| formula | symmetry | system | functional | result |
|---|---|---|---|---|
| Z phase (CrNbN) | - | - | DFT-HSE06 | lowest Γ-point phonon frequency excluding acoustic modes (imaginary reported as negative) 146.5 cm-1 |
| trigonal PtSn2S4Se2 | P3m1, #156 | - | HSE06+D3(BJ) | lowest Γ-point phonon frequency excluding acoustic modes (imaginary reported as negative) 29.47 cm-1 |
| orthorhombic RhIr2Ta3Zr6 | Cmmm, #65 | +2.25% biaxial strain in the (100) plane, other dimensions held | DFT-PBEsol | lowest Γ-point phonon frequency excluding acoustic modes (imaginary reported as negative) 20.90 cm-1 |
| SrHOI | P63mc | - | SevenNet-0 (machine-learned potential) | lowest Γ-point phonon frequency excluding acoustic modes (imaginary reported as negative) 28.00 cm-1 |
| tetragonal BiBa2Rb2Sb | P-4m2, #115 | on the lattice of K2Ba2BiSb | DFT-PBEsol | lowest Γ-point phonon frequency excluding acoustic modes (imaginary reported as negative) 24.79 cm-1 |
| Sn5PbAs6 | Cm | - | PET-MAD-S 1.6+D3(BJ) (machine-learned potential) | lowest Γ-point phonon frequency excluding acoustic modes (imaginary reported as negative) 35.75 cm-1 |
| trigonal Zn3Be3S5Se | P3m1, #156 | - | DFT-r2SCAN | lowest Γ-point phonon frequency excluding acoustic modes (imaginary reported as negative) 47.69 cm-1; relative permittivity εr (electronic contribution, averaged over directions) 5.322; n_avg (long-wavelength limit, mean over directions) 2.307; birefringence (ne − no) 0.031 |
| trigonal ZrHf2S4Se2 | P3m1, #156 | - | SevenNet-l3i5+D3(BJ) (machine-learned potential) | lowest Γ-point phonon frequency excluding acoustic modes (imaginary reported as negative) 22.89 cm-1 |
| tetragonal ZnAgPO4 | I-4, #82 | -0.8% biaxial strain in the (001) plane | DFT-PBEsol | lowest Γ-point phonon frequency excluding acoustic modes (imaginary reported as negative) 71.67 cm-1; relative permittivity εr (electronic contribution, averaged over directions) 3.154; n_avg (long-wavelength limit, mean over directions) 1.776; birefringence (ne − no) -0.005 |
| orthorhombic AlMg2NO2 | Cmc21, #36 | - | r²SCAN+D3(BJ) | lowest Γ-point phonon frequency excluding acoustic modes (imaginary reported as negative) 185.2 cm-1; relative permittivity εr (electronic contribution, averaged over directions) 3.284; n_avg (long-wavelength limit, mean over directions) 1.812 |
| tetragonal Au2Zr | I4/mmm, #139 | on the lattice of NbAu2 | MACE-MPA-0 (machine-learned potential) | lowest Γ-point phonon frequency excluding acoustic modes (imaginary reported as negative) 72.33 cm-1 |
| tetragonal In3Na | I4/mmm, #139 | - | DFT-HSE06 | lowest Γ-point phonon frequency excluding acoustic modes (imaginary reported as negative) 69.86 cm-1 |